DFT results

At the r2SCAN level, an In atom (bonded to 6 O; 3.74 Å from the defect) at an O vacancy holding two H (charge 0; as two H on metals; the missing O was bonded to 2 In and 1 Zn; nearest metals In at 2.0 Å, Zn at 2.1 Å, In at 2.1 Å, Zn at 3.6 Å and Zn at 3.6 Å) in a-InGaZnO4 (low density, 5.53 g/cc) (remark: such values missed their lab check, which had only other elements; a learned potential made the glass) shows a ¹¹⁵In nuclear quadrupole coupling constant (C_Q) of -175 MHz and an electric field gradient asymmetry parameter of 0.14.
According to PW6B95-D3(BJ)//ωB97X-D3(BJ), the reactant complex of the gas-phase reaction Al(CH3)3 + Si(NH2)(OSiH3)3 → Al(CH3)2(NH2) + Si(CH3)(OSiH3)3 (singlet; second reactant: a molecular model of an amino group on oxide; surface modeled: silicon oxynitride) (remark: not checked against measurements) has a relative enthalpy at 298 K (vs. separated reactants) of -94.1 kJ/mol.
According to transition-state theory on HSE06-D3(BJ)//r2SCAN+rVV10, the reaction Si2H6(g) → SiH3* + SiH3* (dissociative adsorption; SiH3 goes to the P atom and SiH3 to the Si atom) at the two atoms of one dimer (bare Si and bare P) on H/Si(001)-(2×1), H-covered everywhere but the reaction site (slab model with a 2.36 nm² lateral cell) (remark: r2SCAN+rVV10 missed its lab check on barriers) has a common logarithm of the rate constant in s⁻¹ for the adsorbed reactant to cross the barrier at 800 °C of 10.0 and a common logarithm of the rate constant in s⁻¹ for the adsorbed reactant to cross the barrier at 1000 °C of 10.4.
At the LAK on r2SCAN geometries level, an O atom (bonded to 3 Ga; 3.27 Å from the defect) at an O vacancy (charge 0; the missing O was bonded to 3 Ga; nearest metals Ga at 1.6 Å, Ga at 1.6 Å, Ga at 2.3 Å, Ga at 3.3 Å and Ga at 3.7 Å) in Ga-Zn-O in the amorphous phase (Ga:Zn at. ratio 5:1) (remark: such values missed their lab check; a learned potential made the glass) shows a C_Q(¹⁷O) of 5.75 MHz.
According to a collision-limit estimate on ωB97M-V//PBE0-D3(BJ), the gas-phase reaction Zr(MeCp)Me3 → Zr(MeCp)Me2 + Me (remark: not checked against measurements) has an upper-limit estimate of log10(k∞ / s⁻¹) at T = 200 °C of -15.1, an upper-limit estimate of log10(k∞ / s⁻¹) at T = 300 °C of -9.3 and an upper-limit estimate of log10(k∞ / s⁻¹) at T = 400 °C of -5.2.
According to r2SCAN+rVV10, NH2 adsorbed on the clean NiSi(010) surface, indexed in the Pnma setting with b shortest (intact molecule, surface coverage 0.89 nm^-2) (remark: the thin slab distorts; the surface is metastable, as it has a lower form) has an adsorption-induced deformation energy of the surface of 0.08 eV, an adsorbate deformation energy of 0.08 eV, an E_int between the deformed adsorbate and surface of -3.75 eV, a dispersion component of the adsorption energy from the nonlocal correlation functional of -0.12 eV, an adsorption-induced change in zero-point energy of 0.16 eV and a highest adsorbate harmonic frequency of 3659 1/cm.
At the RPBE//r2SCAN+rVV10 level, the reaction SiH3* → SiH2* + H* (decomposition of an adsorbed fragment; the group's H moves to a surface Si atom that is three or more bonds from its site, and its Si atom bonds to a surface Si atom that is two bonds from its site) at the two atoms of one dimer (Si-SiH3 and Si-H) on otherwise clean Si(001)-2×1, with one C atom just under the site (2.36 nm² cell) (remark: not checked against measurements; a state with two lone dangling bonds may have a lower, spin-polarized form) shows a reaction energy, E(products) − E(reactants) of -0.84 eV.
According to rev-vdW-DF2, Al(CH2CHCH2)(CH3)2 adsorbed on IrAl(110) exposing both Al and Ir atoms (remark: this method missed its lab check; some starts fell apart, so it may be short-lived) has a ΔE_ads (negative for stable adsorption) of -2.82 eV and a formation energy E_f with respect to solid aluminum and gaseous CH4 and H2 of 1.79 eV.
At the LAK on r2SCAN geometries level, an H atom (of a hydroxyl; nearest O at 0.995 and 1.72 Å; its O has Zn at 1.99 Å (which has 4 O), Zn at 2.04 Å (3 O), In at 2.40 Å (6 O)) at interstitial H (charge -1; as a hydroxyl; nearest metals Zn at 2.4 Å, Zn at 2.4 Å, Zn at 2.5 Å, In at 2.8 Å and In at 2.9 Å) in a-In–Ga–Zn–O with cation ratio In:Ga:Zn = 3:1:2 (remark: such values missed their lab check, which had only other elements; a learned potential made the glass; metals trap two of the electrons, and in HSE06 such forms are almost never as stable as charge +1) shows a C_Q(²H) of 0.204 MHz and an electric field gradient asymmetry parameter of 0.00.
According to ωB97X-D3(BJ), gaseous WHF5⁺ (doublet, rearranged, cation of: pentafluorohydridotungsten) has a ZPVE of 0.577 eV, a lowest harmonic wavenumber ν̃_min of 109 1/cm and a harmonic wavenumber of the highest-frequency mode of 3868 1/cm.
According to ωB97X-D3(BJ), gaseous AlH(OSiH3) (name: hydrido(siloxo)aluminium) has a ZPVE of 0.960 eV, a lowest harmonic wavenumber ν̃_min of 47 1/cm and a harmonic wavenumber of the highest-frequency mode of 2251 1/cm.
At the HSE06 on r2SCAN geometries level, an O atom (bonded to 3 Ga and 1 Zn at 1.85 to 2.34 Å) in a-In–Ga–Zn–O with cation ratio In:Ga:Zn = 1:3:2 (quenched sample no. 1, free of defects) (remark: such values missed their lab check; a learned potential made the glass) shows a C_Q(¹⁷O) of -3.98 MHz.
At the transition-state theory on ωB97M-V//r2SCAN+rVV10 level, the reaction PH3 → PH2* + H* on amorphous Al2O3 with 7.2×10¹⁴ OH/cm² (1.11 nm² periodic slab, gas held at 10 Pa) (remark: r2SCAN+rVV10 missed its lab check on sticking probabilities; includes a surface proton's move; one patch of a glass that a learned potential made; the slab has a lower form; with estimated vibrations) shows a log10 of the first-order rate constant for reaction of the adsorbed species, in s⁻¹, at 250 °C of -11.1.
At the PBEsol level, Al-site Bi impurity at the 60° dislocation (b = 1/2⟨110⟩) in Al [Fm-3m] (b = 1/2⟨110⟩, line direction ⟨110⟩, slip plane (111), defect spacing of 8.5 Å along the line) shows a dNN(Bi) in the bulk of 2.93 angstrom and a Löwdin charge of Bi in the bulk of 0.32 e.
According to r2SCAN+rVV10, initially bare Ni(111), after adsorbing 9.6 H per nm² (0.62 nm² cell) (remark: its electronic state is in doubt; this method missed its lab check on level shifts) has a WF of 5.16 eV and a Φ(modified) − Φ(unmodified) of 0.22 eV.
According to HSE06 on r2SCAN geometries, a Ga atom (neighbours O at 1.80, 1.87, 1.88 and 2.01 Å; nearest metal Ga at 3.13 Å; 3.59 Å from the defect) at an O vacancy (charge +1; the missing O was bonded to 3 Ga; nearest metals Ga at 1.8 Å, Ga at 2.0 Å, Ga at 2.2 Å, Zn at 2.9 Å and Ga at 2.9 Å) in a-In–Ga–Zn–O with cation ratio In:Ga:Zn = 1:4:1 (remark: a learned potential made the glass; it may ionize in a larger cell; this form is never the stable one in HSE06) has a s contribution to the local spin moment in the PAW sphere of 0.006 electrons, a p-orbital spin population in the atom's PAW sphere of 0.003 electrons and a nd↑ − nd↓ in the atom's PAW sphere of 0.000 electrons.